Crystal	Space group	Functional	Result
hexagonal CeRh6Ge4	No. 187	DFT (r2SCAN)	largest atomic moment 0.76 μB; magnetisation 0.00 T; size of the spin polarisation at Fermi level 0.00 %; lead of parallel spins over the best other order -4 meV per magnetic atom
monoclinic Zr2Ta3Ga2Ge2(100) surface	No. 14	DFT (r2SCAN)	surface energy 2.21 J/m2
Zn7Ru(O2)8	R-3	DFT (r2SCAN)	bulk modulus 174 GPa
orthorhombic Ba2MgP2(130) surface	No. 36	the study of adsorption in HSE06 (starting from r2SCAN+rVV10's structures)	adsorption energy of H by HSE06 0.46 eV